DFT results

Q: What does GW (G0W0 from PBE) give for rocksalt BaS (biaxial ε∥ = -0.8%, (110) plane)?
A: The calculated smallest direct gap is 3.478 eV.
Experimentally, unstrained BaS (NaCl type, Fm-3m) has a smallest direct gap of 3.94 eV (single crystal, 2 K, direct gap at X point).

Task: estimate the DFT (PBE) result for brucite (MgH2O2).
Answer: hole mass (harmonic mean over directions) 1.285 m_e